DFT results

When a surface Zr atom (bonded to 6 O, and to N of the adsorbate; 1.4 Å below the adsorbate-free surface's top heavy atom; one of 2 alike) beside intact adsorbed Ti(NMe2)4 on hydroxylated monoclinic ZrO2(-111), with 4.5 bridging OH per nm² (coverage 0.75 per nm²) is calculated with PBEsol ΔSCF on r2SCAN+rVV10 geometries (remark: its lab check passed, but had no case like this; its calibration, in a metal, may not carry over; a bond of the surface opens; less sure for a transition metal in a compound), the Zr 3d5/2 binding energy (referenced to the vacuum level of the adsorbate-free surface, calibrated to one measured line) is 185.51 eV.